Formula & Symmetry & Method & Remark & Energy of mixing from VO2 and NbO2 in the Cmcm structure [meV/atom] \\
\hline
Nb3VO8 & C2/m & DFT-r2SCAN & doubtful: two programs disagree under PBEsol & -84.64 \\